When CuScZn in P-62m is calculated with r2SCAN meta-GGA, the volume is 16.1 Å³/atom.
When CuSeTe2TlZr in Cmcm is calculated with r²SCAN+rVV10, the field gradient Vzz (Tl) is -4.89 ×10²¹ V/m², the field gradient's asymmetry (Tl) is 0.16, the field gradient Vzz (Cu) is 1.97 ×10²¹ V/m², the field gradient's asymmetry (Cu) is 0.63, the quadrupole coupling size (Cu) is 10.5 MHz and the highest NQR line (Cu) is 5.58 MHz.